Simulation summary

compound & space group & functional & E$_{form}$ [eV/atom] \\
\hline
Co2 Ge1 O6 Sr1 & Ama2, orthorhombic & r2SCAN+U & -1.9 \\